Simulation summary

crystal & system & functional & remark & result \\
\hline
Si(111) with one H bonded to every outermost Si atom & etch step (*Si)SiCl3 + Cl2(g) → *SiCl + SiCl4(g) (Cl2 breaking the last Si-Si back bond; once the site has reacted with 2 HCl), periodic surface cell, 1.15 nm² in area & r2SCAN+rVV10 & not checked against measurements & ΔE_rxn (separated reactants → separated products) -3.51 eV \\
silicon interstitial in amorphous TaC & relaxation started from the biggest holes in the network, averaged over sites & RPBE on r2SCAN geometries & not checked against measurements; a learned potential made the glass; the glass settled further at some sites & E_sol vs. bulk Si 0.18 eV \\
the reactant complex of the gas-phase ligand exchange WOCl4 + BH3 → WH(O)Cl3 + BH2Cl & singlet & PBE0-D3(BJ)//ωB97X-D3(BJ) & not checked against measurements & enthalpy relative to the separated reactants at 298 K -63.6 kJ mol⁻¹ \\
monoclinic hafnia & substitutional S impurity at the O site (S_O), O site with 3 Hf ligands, mean bond length 2.08 Å, net spin moment 1 μB when the charge is +1 and 0 μB when it is 0 & DD-r2SCAN & it has rearranged away from the named sites; one charge is never the lowest (negative U) & offset ΔQ of the potential energy curve minima for charge states +1 and 0 3.03 amu^½ Å; ΔR_max between charge states +1 and 0 0.36 angstrom \\
reaction Al(CH3)(Cp)* → Al(CH3)* + (Cp)* on Al/Rh-terminated RhAl(110) & - & harmonic transition-state theory on rev-vdW-DF2 & this method missed its lab check on barriers & log10 k_fwd (s⁻¹) at 200 °C 10.5; log10 k_fwd (s⁻¹) at 300 °C 11.0; log10 k_fwd (s⁻¹) at 400 °C 11.4; log10 of the backward rate constant in site⁻¹ s⁻¹ at 300 °C and unit coverages 9.5 \\
clean beta-phase Ga2O3(010) substrate after SiH3(NiPr2) adsorption & coverage 0.73 per nm², reacted: split into SiC6H16N (on Ga and O) and H (on Ga), 1 Si-H bond opened & RPBE-D3//r2SCAN+rVV10 & not checked against measurements; the surface is metastable, as it has a lower form; other products may be lower & ΔE_ads, reactive, from the gas phase (exothermic < 0) -2.97 eV \\
bare Cu(100) & HfCl4 adsorbed, 1.01 nm² cell & r2SCAN+rVV10 & - & μ_cell(after adsorption) − μ_cell(before adsorption), positive for the positive end outward -0.13 e Å; work function change upon adsorption 0.18 eV; vibrational zero-point term in the adsorption energy 0.01 eV; harmonic adsorption entropy at 250 °C and 1 bar -175 J/(mol K) \\
zinc-blende SiGe & B-vacancy pair (B_Si–V_Si), ordered phase of the alloy, minimum-energy defect configuration at each q & r2SCAN & not checked against measurements & defect relaxation volume for q = 0 -23.9 Å³; (dE_f/dε_∥)_min over orientations, (001) biaxial strain, tension positive, q = 0 150 meV/%; max. slope of formation energy vs. (001) biaxial tensile strain across orientational variants of the defect, charge 0 190 meV/%; strain derivative of the defect formation energy for uniaxial stress along [110] (tensile strain positive), charge state 0, minimum over defect orientations 42 meV/%; strain derivative of the defect formation energy for uniaxial stress along [110] (tensile strain positive), charge state 0, maximum over defect orientations 141 meV/% \\